DFT results

crystal  space group  method  D_calc [g/cm^3]  mean nearest-neighbor separation [angstrom]  a-axis lattice constant [angstrom]  unit-cell parameter c [angstrom]  average distance d_avg from In to the 9 nearest atoms [angstrom]  average distance d_avg from Li to the 9 nearest atoms [angstrom]
LiInMn₂Sn₂ intermetallic  No. 74  DFT-r2SCAN  6.034  2.827  6.198  13.38  3.042  3.050